First-principles data

compound; case; functional; remark; segregation energy ΔE_seg from a bulk Ru substitutional site (negative if bound) [eV]
F atom at the [11̄00]-axis symmetric tilt grain boundary on the (112̄4) plane of hcp Ru; most open Ru substitutional site, solute coverage 1/0.65 nm⁻²; r2SCAN; "this method missed its lab check; the solute relaxes over 1 Å off that site"; -1.45